Calculated properties

When triclinic Li3Ti2V3O10 in P1 is calculated with r2SCAN+U, the net magnetization is 0.00 μB/atom.

We ran r2SCAN+rVV10 on cubic Tl3RhF6 in Fm-3m and found that its net magnetization is 0.00 μB/atom.

We ran DFT (r2SCAN) on hexagonal Sc6Ni2Si in P-62m (remark: the magnetic order is undecided) and found that its net magnetization is 0.15 μB/atom.

When trigonal Ti3NbIn2N2 in P3m1 is calculated with DFT (r2SCAN) (remark: the magnetic order is undecided), the net magnetization is 0.02 μB/atom.

We ran DFT (r2SCAN) on monoclinic Ru2O5 in C2/c and found that its net magnetization is 0.00 μB/atom.

We ran DFT (r2SCAN) on Sc2InTe in P63/mmc and found that its net magnetization is 0.00 μB/atom.

When orthorhombic MgPd6Ga in Cmmm is calculated with DFT (r2SCAN), the net magnetization is 0.00 μB/atom.

We ran DFT (r2SCAN) on YGeO in P4/nmm and found that its net magnetization is 0.00 μB/atom.

We ran r2SCAN+U on monoclinic La2MgNiO6 in C2/m and found that its net magnetization is 0.00 μB/atom.

We ran DFT (r2SCAN) on orthorhombic BiO(PO4) in P212121 and found that its net magnetization is 0.00 μB/atom.

When tetragonal KAuSe2 in P4/mbm is calculated with DFT (r2SCAN), the net magnetization is 0.00 μB/atom.

We ran DFT (r2SCAN) on orthorhombic La4P3Br in Cmmm and found that its net magnetization is 0.00 μB/atom.

We ran DFT (r2SCAN) on orthorhombic SrAlO(BO3) in Cccm and found that its net magnetization is 0.00 μB/atom.

We ran DFT (r2SCAN) on cubic Zr3InC4 in Pm-3m and found that its net magnetization is 0.00 μB/atom.

We ran hybrid DFT (HSE06) on BiCo2O6 in P-31m (remark: the magnetic order is undecided) and found that its net magnetization is 0.00 μB/atom.

We ran hybrid DFT (HSE06) on thortveitite-type magnesium pyrophosphate and found that its net magnetization is 0.00 μB/atom.

When rhombohedral RbNi4Sb2 in R-3m is calculated with DFT (r2SCAN), the net magnetization is 0.00 μB/atom.

We ran r2SCAN+D4 on monoclinic LuSbS3 in P21/m and found that its net magnetization is 0.00 μB/atom.

We ran r2SCAN+U on rhombohedral La2FeAlO6 in R-3 and found that its net magnetization is 0.00 μB/atom.

When tetragonal aluminum arsenate (AlAsO4) in I-4 is calculated with DFT (r2SCAN), the net magnetization is 0.00 μB/atom.

We ran r2SCANh on Bi12ZrO20 in I23 and found that its net magnetization is 0.00 μB/atom.

We ran DFT (r2SCAN) on orthorhombic HfTaB2 in Amm2 and found that its net magnetization is 0.00 μB/atom.

We ran hybrid DFT (HSE06) on rhombohedral LiSnI3 in R-3 and found that its net magnetization is 0.00 μB/atom.

We ran DFT (r2SCAN) on tetragonal RhCu2Ga7 in P4/mnc and found that its net magnetization is 0.00 μB/atom.

When orthorhombic ZrCoP in Pnma is calculated with DFT (r2SCAN), the net magnetization is 0.00 μB/atom.

When orthorhombic ordered Sn0.25Ge0.75O2 in Immm is calculated with r2SCANh, the net magnetization is 0.00 μB/atom.

When tetragonal CaCu4P3 in P4/mmm is calculated with DFT (r2SCAN), the net magnetization is 0.00 μB/atom.

We ran DFT (r2SCAN) on monoclinic SrIn4 in C2/m and found that its net magnetization is 0.00 μB/atom.

When rhombohedral scandium monobromide (ScBr) in R-3m is calculated with r2SCAN+rVV10 (remark: the magnetic order is undecided), the net magnetization is 0.42 μB/atom.

We ran DFT (r2SCAN) on trigonal Co7Ni2 in P-31m and found that its net magnetization is 1.58 μB/atom.

When NiIr2 in Pnma is calculated with DFT (r2SCAN) (remark: the magnetic order is undecided), the net magnetization is 0.38 μB/atom.

We ran r2SCAN+U on hexagonal Ni2Mo3O8 in P63mc (remark: the magnetic order is undecided) and found that its net magnetization is 0.31 μB/atom.